According to PBEsol, monoclinic Sn₂MnTe₄ (C2/m) (uud state) has a magnetic moment per atom of 0.2 μB/atom.

According to HISS, hexagonal ZrMn₆GaSi₅ (P6̄m2) has a magnetic moment per atom of 1.1 μB/atom.